Computed values

Within r2SCAN meta-GGA, La2NbRh3Be12 intermetallic (P6/mmm) is found to have a theoretical density of 5.98 g/cm³, a decomposition energy (negative if stable) of 23 meV atom⁻¹, a cohesion energy of 4.62 eV per atom and a DOS(EF) of 0.26 per eV per atom.
B2CN (Pmma) was studied in r2SCAN meta-GGA, where its elastic shear modulus equals 333 GPa and its Young's modulus equals 754 GPa.
A (110)-oriented surface of N4OSr3 (I4/mmm) was studied in r²SCAN+rVV10, where its surface energy σ equals 0.60 J/m².
Within r²SCAN+rVV10, RbO2 (I4/mmm) is found to have an Ep,mid/Ep,max of the three principal plasma energies of 0.80, a fraction of incident solar radiation absorbed by a flat surface of 95 %, a daylight transmittance at a film thickness of 10 nm of 99 %, a LSPR quality factor −ε′/ε″ (λ = 633 nm) of 0.00 and a R at 633 nm of 4 %.
Within r2SCAN meta-GGA, Al6Ba3Ge2O16 (C2) is found to have a ΔHf of -2.99 eV per atom.
Within Boltzmann equation in r²SCAN, ordered Sr0.5Ca0.5O (P4/mmm) is found to have an off-diagonal share of κ_lat at 300 K with the r2SCAN meta-GGA of 4.00 %, a κL,max/κL,min at 300 K (r2SCAN, BTE) of 1.12, a lattice thermal conductivity along the least conductive direction at 300 K (BTE, r2SCAN) of 6.26 W/(m·K), a mean relative phonon linewidth at 300 K (r2SCAN) of 6.6 % and an isotropic average of the lattice thermal conductivity tensor at 300 K (Boltzmann transport, r2SCAN meta-GGA) of 6.77 W/(m·K).
Experimentally, FeSe2 (Pnnm) has a band gap of 1.0 eV (orthorhombic). Within HSE06 hybrid DFT, marcasite-type FeSe2 (Pnnm) is found to have a calculated VBM–CBM gap of 1.59 eV.
SrAg4Au (P-6m2) was studied in G0W0@r²SCAN, where its G0W0 electron lifetime at 2 eV equals 5.9 fs, its electron IMFP at 2 eV (G0W0) equals 4.2 nm, its electron IMFP at 5 eV (G0W0) equals 1.1 nm, its G0W0 quasiparticle lifetime of holes 2 eV below the Fermi level equals 8.4 fs and its hole λ_inel (2 eV, G₀W₀) equals 6.7 nm.
sodium copper titanium selenide (NaCu3TiSe4) (P-43m) was studied in HSE06 hybrid DFT, where its HSE06-calculated position of the strongest infrared absorption line equals 361 1/cm, its maximum IR mode intensity calculated with HSE06 equals 525 km/mol per formula unit, its volume-normalised total infrared band strength at the HSE06 level equals 4.16 km/mol per Å³, its fraction of the total IR intensity in the strongest line (HSE06) equals 61 % and its HSE06 maximum zone-center phonon frequency without the non-analytical term correction equals 361 1/cm.
Within an optimally tuned hybrid (PBE-based), γ-BiB3O6 (P21/c) is found to have a tuned short-range Fock exchange fraction α of 32.9 % and a position variance ⟨r²⟩ − ⟨r⟩² of the tuning Wannier function of 0.85 Å².
ScBeZn intermetallic (P-6m2) was studied in r2SCAN meta-GGA, where its average volume per atom equals 15.4 A^3/atom.
Within DFT (PBEsol), InGa3Al2 intermetallic (P4/mmm) is found to have a bulk modulus B of 60 GPa.
Within r2SCAN meta-GGA, zirconium niobium carbide (ZrNb2C3) (P-3m1) is found to have a ρ(300 K) for 8 nm × 8 nm wire from r2SCAN of 56.9 micro-ohm cm.
Within r²SCAN, for the best-conducting or the mean polarisation, TbAu3In2 intermetallic (P63/mmc) (remark: above a zero of ε1 at 0.80 eV that is too damped to count) is found to have a lowest plasmon energy ħω_p (highest-conductivity or averaged polarization) of 11.67 eV.
hafnium tin oxide (HfSnO4) (Pc) was studied in r2SCAN meta-GGA, where its ΔHf equals -2.79 eV per atom.
Hf2TiPt3Zn3 intermetallic (Pnma) was studied in r2SCAN meta-GGA, where its average volume per atom equals 16.7 A^3/atom.
lithium thallium telluride (LiTlTe2) (I-42d) (temperature: 600, bands: hse06, carriers: holes, doping: 19) was studied in r²SCAN's bands fitted to HSE06's (with spin-orbit coupling), where its E_CBM − E_VBM of the bands used (HSE06+SOC) equals 1.08 eV.
Within r2SCAN meta-GGA, Ni4Be3Si2 (R-3m) is found to have a room-temperature resistivity of 10.2 micro-ohm cm.
Al16SiAs15 (I-43m) was studied in r2SCAN meta-GGA, where its αV/3 at 300 K (r2SCAN, full QHA) equals 4.6 ×10⁻⁶ K⁻¹ and its absolute ratio of negative- to positive-Grüneisen mode contributions to thermal expansion at 300 K, calculated with r²SCAN equals 23 %.
Within HSE06 hybrid DFT, ordered In0.5Ga0.5S (R3m) is found to have a ΔHf of -0.66 eV per atom.
F3O3Ta2 (C2/c) was studied in r2SCAN meta-GGA, where its RMS Fermi velocity vF,rms equals 4.30 10⁵ m/s.
Within r2SCAN meta-GGA, the (110) surface of TiPtPb (F-43m) is found to have a surface energy σ of 1.48 J/m².
Experimentally, MgS (niningerite, Fm-3m) has a formation enthalpy of -348 kJ/mol (298.15 K). B4 magnesium sulfide was studied in r2SCAN meta-GGA, where its ΔHf equals -1.65 eV per atom.
Within optB86b-vdW, PTe2Ti2 (R-3m) is found to have a magnetization M of 0.00 Bohr magnetons per atom.
Within r²SCAN+U, copper nickel titanium oxide (Cu2NiTiO4) (Pbcm) is found to have an elastic shear modulus of 50 GPa and a Young's modulus of 135 GPa.
Within r²SCAN+rVV10, Ga2GeTe4 (I4) is found to have an elastic shear modulus of 18 GPa and a Young's modulus of 44 GPa.
DyLuZn2Ga2 intermetallic (P3m1) was studied in r2SCAN meta-GGA, where its ΔHf equals -0.65 eV per atom.
CaGeP2S6 (P1) was studied in r2SCAN meta-GGA, where its bulk modulus B equals 14 GPa.
Dy4VMn3B16 (Pm) was studied in r2SCAN meta-GGA, where its theoretical density equals 7.42 g/cm³, its decomposition energy (negative if stable) equals -6 meV atom⁻¹ and its DOS(EF) equals 0.19 per eV per atom.
Within r2SCAN meta-GGA, nickel zinc gallium germanide (Ni3ZnGaGe) (P-6m2) (spin-orbit: if heavy) is found to have a phonon-limited resistivity along the most conductive direction at 300 K of 3.92 micro-ohm cm, a ρ_max/ρ_min over crystal directions of 6.42, a Ziman resistivity ρe-ph at T = 77 K (r²SCAN plus SOC correction, if any) of 1.36 micro-ohm cm, a phonon-limited TCR at 300 K (r2SCAN, including any SOC correction) of 0.365 % per K, a Drude relaxation time at 300 K (r2SCAN, with any spin-orbit correction) of 17.3 fs and a plasma frequency (r2SCAN, with any SOC correction) of 5.62 eV.
Within HSE06 hybrid DFT, KNbO2 (P63/mmc) is found to have a calculated smallest direct gap of 2.27 eV.
Ni2ZnGe (Fm-3m) (spin-orbit: if heavy) was studied in r2SCAN meta-GGA, where its r2SCAN logarithmically averaged phonon energy ħω_log, with the spin-orbit coupling correction if any equals 10.3 meV, its clean-limit λL (r2SCAN, SOC-corrected where applicable) equals 36 nm, its ξ_clean (r²SCAN, incl. spin-orbit coupling correction, if any) equals 337 nm, its superconducting gap variation across the Fermi surface (r2SCAN, SOC-corrected where applicable) equals 106 % and its λ⟨ω²⟩ (r2SCAN, with any SOC correction) equals 113 meV².